Simulation summary

formula, case, functional, remark, result
4H-SiC, "Ta_{i}, M_tot = 0 μ_B at q = +1, M_tot = 1 μ_B at q = 0", DD-r2SCAN, -, "offset ΔQ of the potential energy curve minima for charge states +1 and 0 3.26 amu^½ Å; largest atom displacement on changing charge state, +1/0 0.38 Å"
corundum (Al2O3), As_{i}, G₀W₀@r2SCAN + r2SCAN relaxation energies, a lower state may be missing; the host's gap may be too narrow; not converged with the cell's size; not checked against measurements, (+/-) transition level above the valence band 6.62 eV
adsorbed SiHBr on Si-terminated NbSi2(10-12), -, RPBE//rev-vdW-DF2, the same calculation in rev-vdW-DF2 missed its lab check, "formation energy relative to SiH4(g), HBr(g) and H2(g) -1.08 eV"
anatase-type TiO2–ZrO2 superlattice with (100) stacking, "2 and 1 cation planes in turn, stress-free, space group C2/m, the ideal anatase cell's axes", PBEsol on r2SCAN+rVV10 geometries, this method missed its lab check, electronic dielectric constant along a 6.17; ε^∞_bb 5.97; high-frequency dielectric constant along c 5.65
non-crystalline Si3N4 with 4.3 NH2 and 4.3 NH groups per square nanometre and MoOF3 grafted onto N by reaction of MoOF4 with a surface N-H group (HF released), "H2 adsorbed, in-plane cell area 1.16 nm², pressure of the gas 10 Pa", transition-state theory on rev-vdW-DF2//r2SCAN+rVV10, not checked against measurements; one patch of a glass that a learned potential made; the slab has a lower form, "log₁₀ of the equilibrium fractional surface coverage of the undissociated molecule at 250 °C, reactions excluded -7.9"
thermal atomic layer deposition of IrSi from sequential IrH(PF3)4 and SiH4 pulses on the silicon-terminated IrSi(011) surface (lattice parameters b < a < c), "doses: 10 Pa for 2 s then 100 Pa for 10 s, with 5 s purges", a mean-field microkinetic model on r2SCAN+rVV10//rev-vdW-DF2 (worse than guessing on published processes), "this model missed its lab check; growth from the precursor alone may be false; saturation is unsure, as dense layers rebuild the surface; no growth of IrSi, with solid SiP favoured; that may be false, as this functional puts deposition too far uphill; not yet steady", net Ir atom uptake per ALD cycle at 200 °C 0.00 atoms/nm²; net Si atom uptake per ALD cycle at 200 °C 0.00 atoms/nm²; net Ir atom uptake per ALD cycle at 400 °C 0.0083 atoms/nm²; net Si atom uptake per ALD cycle at 400 °C 0.014 atoms/nm²
amorphous phase of In-Ga-Zn-O with 1:1:2 cation stoichiometry, "O atom (bonded to 3 In and 1 Zn; to 2 In and 1 Zn without the defect; 3.18 Å from the defect) at an O vacancy holding one H (charge -1; as H on metal; the missing O was bonded to 1 In, 1 Ga and 2 Zn; nearest metals Zn at 1.9 Å, Zn at 1.9 Å, In at 2.5 Å, Ga at 2.9 Å and In at 3.4 Å)", r²SCAN, "not checked against measurements; a learned potential made the glass; it may ionize in a larger cell; metals trap two of the electrons, and in HSE06 such forms are almost never as stable as charge +1; includes a lasting rearrangement of the glass; without the cell's charged background, about 0.2 eV higher per unit of positive charge; with the core hole its sign may differ", "O 1s binding energy shift in the initial-state approximation, relative to the O mean in the pristine film -0.01 eV; O 1s binding energy shift in the initial-state approximation, relative to the same atom without the defect 0.39 eV"
amorphous HfO2 with 6.7 OH groups/nm², "F atom (in ClF, which has no bond to the surface; bonded to Cl; accepting an H bond from O) of reacted ClF3 (split into ClF (with no bond to the surface) and 2 × F (on Hf)), surface coverage 0.84 nm⁻²", r2SCAN ΔSCF on r2SCAN+rVV10 geometries, "not checked against measurements; one small patch, and a learned potential made the glass; other products may be lower", "initial-state part of the F 1s shift (relative to F bonded to Cl in gaseous ClF3, the mean over its unlike such atoms) -1.82 eV"